LDA gives InBiS₂ in C2/m an electronic density of states near the Fermi level (within about 0.2 eV) of 0.152 states/eV per atom. N12 predicts that the (100) surface of LaRh2Si2 in I4/mmm (6.1 Å film) (remark: doubtful: it includes the strain energy of another functional's geometry) has a γ_surf of 1.95 J/m2.